According to DFT-r2SCAN, one N atom replacing one O atom in a-InGaZnO4 cooled at a rate of 270 K ps⁻¹ (O site with Zn–O = 1.93 Å and In–O = 2.06, 2.13 Å before defect formation) (remark: a learned potential made the glass; not checked against measurements, and a related check on crystals missed; the RPA puts such levels lower in energy; one site in one model; includes a lasting rearrangement of the glass) has a charge-state transition level (-1/+1) under the CBM of 0.25 eV.